DFT results

C4CrHfNb2 (C2/m) by DFT-r2SCAN -> density 8.647 g/cm³, mean distance to the nearest neighbour 2.175 Å, lattice constant a 10.44 Å, lattice constant b 3.167 Å, lattice constant c 5.481 Å, β of the conventional cell 100.2 °
Ag2Al3Ni (P3m1) by DFT-PBEsol -> density 6.521 g/cm³, mean distance to the nearest neighbour 2.627 Å, lattice constant a 2.862 Å, lattice constant c 12.76 Å, mean distance from the Ni site to its 12 nearest neighbours 2.700 Å
BaLa2Nb2O9 (I4/mmm) by r2SCAN+D3(BJ) -> density 6.298 g/cm³, mean distance to the nearest neighbour 2.121 Å, lattice constant a 3.984 Å, lattice constant c 24.75 Å, mean distance from the La site to its 4 nearest neighbours 2.347 Å
Co6IrTi5 (Cmmm) by DFT-r2SCAN -> density 8.594 g/cm³, mean distance to the nearest neighbour 2.474 Å, lattice constant a 4.009 Å, lattice constant b 12.03 Å, lattice constant c 6.295 Å, mean distance from the Ti site to its 12 nearest neighbours 2.647 Å
AlMn2Pd3 (P4mm), spins alternating (101) planes by DFT-PBEsol -> density 8.959 g/cm³, mean distance to the nearest neighbour 2.602 Å
SiCP2 (P21) by DFT-r2SCAN -> density 2.939 g/cm³, mean distance to the nearest neighbour 1.871 Å, lattice constant a 6.657 Å, lattice constant b 5.605 Å, lattice constant c 6.928 Å, β of the conventional cell 116.8 °
CInNbSc (P-3m1) by DFT-r2SCAN -> density 6.450 g/cm³, mean distance to the nearest neighbour 2.442 Å, lattice constant a 3.263 Å, lattice constant c 14.78 Å, mean distance from the Sc site to its 3 nearest neighbours 2.254 Å
HfPt2Se3Te3 (P31m) by r2SCAN+D3(BJ) -> density 8.264 g/cm³, mean distance to the nearest neighbour 2.612 Å, lattice constant a 6.552 Å, lattice constant c 6.423 Å, mean distance from the Hf site to its 3 nearest neighbours 2.597 Å